compound & space group & theory & remark & energy of mixing ΔE_mix (reference states: U2Co3Ge and Sc2Co3Ge, both in space group P63/mmc) [meV/atom] \\
\hline
ScU3Co6Ge2 & P3m1 & WC & doubtful: it includes the strain energy of another functional's geometry & 23.90 \\
scandium uranium cobalt germanide (ScUCo3Ge) & P6_3mc & WC & doubtful: it includes the strain energy of another functional's geometry & 60.45 \\